Simulation summary

filled Re3B-type V$_{3}$PN by RPBE + Boltzmann transport (remark: the same calculation in r2SCAN missed its lab check; the phonons aren't converged; the mean free path is too short for Boltzmann transport to be reliable) → electron-phonon resistivity at 295 K along [100] 92.9 μΩ cm, ρ$_{b}$(295 K), phonon-limited 139 μΩ cm, ρ$_{ph}$ along the c axis at 295 K 66.0 μΩ cm, directionally averaged electron-phonon resistivity at 295 K 90.6 μΩ cm
osmium in P6$_{3}$/mmc by r2SCAN + Boltzmann transport → electron-phonon resistivity at 295 K along [100] 8.43 μΩ cm, ρ$_{ph}$ along the c axis at 295 K 5.64 μΩ cm, directionally averaged electron-phonon resistivity at 295 K 7.24 μΩ cm
D0a NbNi$_{3}$, axes a < c < b by r2SCAN + Boltzmann transport with electron-phonon scattering (remark: this method missed its lab check) → electron-phonon resistivity at 295 K along [100] 21.1 μΩ cm, ρ$_{b}$(295 K), phonon-limited 19.2 μΩ cm, ρ$_{ph}$ along the c axis at 295 K 44.2 μΩ cm, phonon-limited electrical resistivity at 295 K from the direction-averaged conductivity 24.5 μΩ cm, electron mean free path λ at 295 K, from the ρλ product and the phonon-limited resistivity 5.40 nm
ScRu2 in P63/mmc by r2SCAN + Boltzmann transport (remark: this method missed its lab check; the mean free path is too short for Boltzmann transport to be reliable) → electron-phonon resistivity at 295 K along [100] 74.4 μΩ cm, ρ$_{ph}$ along the c axis at 295 K 44.7 μΩ cm, directionally averaged electron-phonon resistivity at 295 K 60.9 μΩ cm
FeB-type hafnium monosilicide in Pnma by PBEsol + Boltzmann transport (remark: the same calculation in r2SCAN missed its lab check) → electron-phonon resistivity at 295 K along [100] 17.8 μΩ cm, ρ$_{b}$(295 K), phonon-limited 17.2 μΩ cm, ρ$_{ph}$ along the c axis at 295 K 17.2 μΩ cm, directionally averaged electron-phonon resistivity at 295 K 17.4 μΩ cm
Re2C in P63/mmc by r2SCAN + Boltzmann transport (remark: this method missed its lab check) → electron-phonon resistivity at 295 K along [100] 11.0 μΩ cm, ρ$_{ph}$ along the c axis at 295 K 4.39 μΩ cm, directionally averaged electron-phonon resistivity at 295 K 7.33 μΩ cm
La$_{3}$Ga in Pm$\bar{3}$m by RPBE + Boltzmann transport with electron-phonon scattering (remark: the same calculation in r2SCAN missed its lab check; the lattice has imaginary phonons at 295 K in one or more functionals; the mean free path is too short for Boltzmann transport to be reliable; the phonons aren't converged) → ρ$_{ph}$(295 K) 165 μΩ cm, electron mean free path λ at 295 K, from the ρλ product and the phonon-limited resistivity 0.700 nm
LaPt in Cmcm, axes a < c < b by PBEsol + Boltzmann transport with electron-phonon scattering (remark: the same calculation in r2SCAN missed its lab check) → electron-phonon resistivity at 295 K along [100] 16.4 μΩ cm, ρ$_{b}$(295 K), phonon-limited 21.6 μΩ cm, ρ$_{ph}$ along the c axis at 295 K 11.7 μΩ cm, phonon-limited electrical resistivity at 295 K from the direction-averaged conductivity 15.6 μΩ cm, electron mean free path λ at 295 K, from the ρλ product and the phonon-limited resistivity 7.06 nm
ScNi in Pm-3m by r2SCAN + Boltzmann transport (remark: this method missed its lab check) → ρ$_{ph}$(295 K) 8.29 μΩ cm, ρ$_{ph}$(373 K) 10.6 μΩ cm, ρ$_{ph}$(673 K) 19.4 μΩ cm
6R-calcium disilicide by r2SCAN + Boltzmann transport (remark: this method missed its lab check) → electron-phonon resistivity at 295 K along [100] 26.8 μΩ cm, ρ$_{ph}$ along the c axis at 295 K 28.0 μΩ cm, directionally averaged electron-phonon resistivity at 295 K 27.2 μΩ cm
rock-salt niobium carbide in Fm$\bar{3}$m by RPBE + Boltzmann transport with electron-phonon scattering (remark: the same calculation in r2SCAN missed its lab check) → ρ$_{ph}$(295 K) 22.4 μΩ cm, electron mean free path λ at 295 K, from the ρλ product and the phonon-limited resistivity 3.23 nm
PtHg in P4/mmm by RPBE + Boltzmann transport with electron-phonon scattering (remark: the same calculation in r2SCAN missed its lab check) → electron-phonon resistivity at 295 K along [100] 7.70 μΩ cm, ρ$_{ph}$ along the c axis at 295 K 3.62 μΩ cm, phonon-limited electrical resistivity at 295 K from the direction-averaged conductivity 5.60 μΩ cm, electron mean free path λ at 295 K, from the ρλ product and the phonon-limited resistivity 21.8 nm
Li in Fm-3m by RPBE + Boltzmann transport with electron-phonon scattering → ρ$_{ph}$(295 K) 9.09 μΩ cm, electron mean free path λ at 295 K, from the ρλ product and the phonon-limited resistivity 10.6 nm
niobium monosulfide in P$\bar{6}$m2 by r2SCAN with spin–orbit coupling + Boltzmann transport (remark: the same calculation in r2SCAN missed its lab check) → electron-phonon resistivity at 295 K along [100] 23.4 μΩ cm, ρ$_{ph}$ along the c axis at 295 K 12.9 μΩ cm, directionally averaged electron-phonon resistivity at 295 K 18.4 μΩ cm
B11 TiCu by r2SCAN + Boltzmann transport with electron-phonon scattering (remark: this method missed its lab check) → electron-phonon resistivity at 295 K along [100] 16.3 μΩ cm, ρ$_{ph}$ along the c axis at 295 K 25.7 μΩ cm, phonon-limited electrical resistivity at 295 K from the direction-averaged conductivity 18.6 μΩ cm, electron mean free path λ at 295 K, from the ρλ product and the phonon-limited resistivity 6.07 nm
B2 LaTl by r2SCAN + Boltzmann transport with electron-phonon scattering (remark: this method missed its lab check) → ρ$_{ph}$(295 K) 57.5 μΩ cm, electron mean free path λ at 295 K, from the ρλ product and the phonon-limited resistivity 4.25 nm
Ca$_{2}$MgPd$_{2}$ in Immm by PBEsol + Boltzmann transport (remark: the same calculation in r2SCAN missed its lab check) → electron-phonon resistivity at 295 K along [100] 5.69 μΩ cm, ρ$_{b}$(295 K), phonon-limited 6.69 μΩ cm, ρ$_{ph}$ along the c axis at 295 K 8.24 μΩ cm, directionally averaged electron-phonon resistivity at 295 K 6.72 μΩ cm
Ni$_{2}$ScAl in Fm$\bar{3}$m by PBEsol + Boltzmann transport (remark: the same calculation in r2SCAN missed its lab check) → ρ$_{ph}$(295 K) 12.9 μΩ cm, ρ$_{ph}$(373 K) 16.5 μΩ cm, ρ$_{ph}$(673 K) 30.3 μΩ cm
MoSi2-type Ti$_{2}$Zn by PBEsol + Boltzmann transport with electron-phonon scattering (remark: the same calculation in r2SCAN missed its lab check) → electron-phonon resistivity at 295 K along [100] 46.9 μΩ cm, ρ$_{ph}$ along the c axis at 295 K 49.6 μΩ cm, phonon-limited electrical resistivity at 295 K from the direction-averaged conductivity 47.8 μΩ cm, electron mean free path λ at 295 K, from the ρλ product and the phonon-limited resistivity 2.05 nm
Li2IrGa in F-43m by PBEsol + Boltzmann transport with electron-phonon scattering (remark: the same calculation in r2SCAN missed its lab check) → ρ$_{ph}$(295 K) 6.57 μΩ cm, electron mean free path λ at 295 K, from the ρλ product and the phonon-limited resistivity 15.3 nm
YMgCu$_{4}$ in F$\bar{4}$3m by RPBE + Boltzmann transport (remark: the same calculation in r2SCAN missed its lab check) → ρ$_{ph}$(295 K) 13.6 μΩ cm, ρ$_{ph}$(373 K) 17.7 μΩ cm, ρ$_{ph}$(673 K) 34.3 μΩ cm
LuOs2Si2 in I4/mmm by RPBE + Boltzmann transport (remark: the same calculation in r2SCAN missed its lab check) → electron-phonon resistivity at 295 K along [100] 21.5 μΩ cm, ρ$_{ph}$ along the c axis at 295 K 17.6 μΩ cm, directionally averaged electron-phonon resistivity at 295 K 20.0 μΩ cm
rhodium by RPBE + Boltzmann transport with electron-phonon scattering → ρ$_{ph}$(295 K) 4.95 μΩ cm, electron mean free path λ at 295 K, from the ρλ product and the phonon-limited resistivity 6.68 nm
InP3 in R-3m by r2SCAN + Boltzmann transport with electron-phonon scattering (remark: this method missed its lab check) → electron-phonon resistivity at 295 K along [100] 86.2 μΩ cm, ρ$_{ph}$ along the c axis at 295 K 73.1 μΩ cm, phonon-limited electrical resistivity at 295 K from the direction-averaged conductivity 81.3 μΩ cm, electron mean free path λ at 295 K, from the ρλ product and the phonon-limited resistivity 11.1 nm